DFT results

1. (210)-oriented cubic perovskite FeSrO3 surface, terminated by a half-occupied layer of SrO, with FeO2 beneath: DFT (r2SCAN) surface energy 1.2 J/m²
2. (110)-oriented ZnB2F8 surface [C2/c, monoclinic], F-terminated, with B beneath: r2SCAN+rVV10 surface energy 0.1 J/m²
3. (001)-oriented PtZrSi surface [Pnma, orthorhombic], Zr-terminated, with Si beneath: DFT (r2SCAN) surface energy 2.5 J/m²
4. (111)-oriented CoY2F8 surface [C2/m, monoclinic], terminated by 2 F, with F beneath: r2SCAN+U surface energy 0.4 J/m²
5. (001)-oriented CoAs2 surface [Pnnm, orthorhombic], terminated by a half-occupied layer of CoAs2, with CoAs2 beneath: DFT (r2SCAN) surface energy 1.4 J/m²
6. (10-1)-oriented VInZnF6 surface [C2, monoclinic], F-terminated, with ZnInVF4 beneath: r2SCAN+U surface energy 0.3 J/m²
7. (010)-oriented AuAg5Y6 surface [Cmmm, orthorhombic], Ag-terminated, with Y2Ag beneath: DFT (r2SCAN) surface energy 1.1 J/m²
8. (510)-oriented Ga3Pd7 surface [C2/m, monoclinic], Pd-terminated, with Pd and Pd3Ga3 beneath: DFT (r2SCAN) surface energy 1.4 J/m²
9. (001)-oriented In2Pd8Se surface [P4/mmm, tetragonal], terminated by a half-occupied layer of Se, with 2 Pd beneath: DFT (r2SCAN) surface energy 0.9 J/m²
10. (100)-oriented ZnBa2Se3 surface [Pnma, orthorhombic], Ba-terminated, with Se, a half-occupied layer of Ba, Se, Zn and Se beneath: r2SCAN+rVV10 surface energy 0.7 J/m²
11. (110)-oriented B2 GaNi surface, GaNi-terminated, with GaNi beneath: DFT (r2SCAN) surface energy 1.2 J/m²
12. (010)-oriented NiScSi3 surface [Cmmm, orthorhombic], terminated by 2 Si, with Ni beneath: DFT (r2SCAN) surface energy 2.1 J/m²